cubic Y2O3 (Ia-3, no. 206), F_{O}–F_{O}, charge 0, atom: Y with 4 O at 2.21 to 2.32 Å and 2 F at 2.32 to 2.56 Å, 2.2 Å from the defect / r2SCAN / ground-state Bader charge of Y: 2.00 e / Y Bader charge variation ΔQ with respect to the perfect lattice: -0.20 e
ordered Hf0.5Zr0.5O2 (Pc, no. 7), Y_{Zr}–Y_{Zr}, polar orthorhombic phase, Hf and Zr in alternate (001) planes, charge 0, atom: Y with 8 O at 2.16 to 3.05 Å, part of the defect / r2SCAN / ground-state Bader charge of Y: 2.24 e
Y atom occupying an Ta site in amorphous Ta50C25N25, site average / r2SCAN (remark: a learned potential made the glass) / Bader charge of Y: 1.64 e / V_Bader(Y): 12.4 Å3 / magnetic moment of the yttrium atom, m(Y): 0 μ_B / NN distance around Y: 2.23 Å
hexagonal La2O3 (P-3m1, no. 164), Y_{La}–O_{i}, charge 0, on the O site with 6 La at 2.73 Å, atom: Y with 7 O at 2.21 to 3.06 Å, part of the defect / r2SCAN / ground-state Bader charge of Y: 2.19 e
anatase TiO2, Al_{Ti}–Y_{Ti}, charge 0, atom: Y with 6 O at 2.11 to 2.28 Å, part of the defect / r2SCAN / ground-state Bader charge of Y: 2.23 e
alpha-Al2O3 (R-3c, no. 167), Y_{Al}–V_{O}, charge 0, atom: Y with 9 O at 2.08 to 3.04 Å, part of the defect / r2SCAN (remark: the vacancy's electrons may be shared out unevenly) / ground-state Bader charge of Y: 1.97 e
WC (P-6m2), Y migration by the vacancy mechanism, on W's site, paired with a vacancy of W / r2SCAN / Q_Bader(Y), lowest-energy state: 1.65 e / Y magnetic moment in the lowest-energy configuration: 0 μ_B / relaxation volume in the lowest-energy state: 5.9 Å3 / shortest Y–C interatomic distance in the most stable configuration: 2.28 Å
monoclinic ZrO2 (P21/c, no. 14), Nb_{Zr}–Y_{Zr}, charge 0, atom: Y with 7 O at 2.16 to 2.33 Å, part of the defect / r2SCAN / ground-state Bader charge of Y: 2.23 e
V2N (P-31m), Y on V's site / r2SCAN / Bader charge on Y: 1.40 e / Y site moment, m(Y): 0 μ_B / Ω_rel: 11.6 Å3 / shortest yttrium-nitrogen distance: 2.17 Å / shortest yttrium-vanadium distance: 2.80 Å
WN (Pm-3m), Y migration by the interstitial mechanism / r2SCAN / QTAIM (Bader) net atomic charge of Y at the saddle point: 1.64 e / local magnetic moment on Y in the transition state: 0.01 μ_B / saddle-point relaxation volume: 20.1 Å3 / d_min(Y-N) at the TS: 2.18 Å / d_min(Y-W) at the TS: 2.82 Å